At the r²SCAN level, the (100) surface plane of Ta$_4$N$_5$ (I4/m, No. 87) (3.4 Å film) shows a mean NN distance of 1.999 angstrom, a film thickness t from the outermost nuclear positions of 2.770 angstrom and a shortest nearest-neighbor distance of 1.887 angstrom.

At the PET-OMAD-S (machine-learned potential) level, BaMgAg (I4/mmm) shows an elastic stiffness constant C$_{44}$ of 13.59 GPa, a ν$_{VRH}$ of 0.267, a longitudinal acoustic velocity (polycrystalline average) of 2.843 km/s, a polycrystalline transverse sound velocity of 1.603 km/s and a θ$_D$ from elastic constants of 170.9 K.

According to WC, a slab cut parallel to the (100) plane of LaRhPdP$_2$ (about 8 Å thick (on the ordered crystal's own axes)) has a theoretical band gap E$_g$ of 0.00 eV.

According to HSE06, the (100) surface plane of Ga$_6$Sn (P4/nbm, No. 125) (8.6 Å film) has a work function φ of 4.05 eV.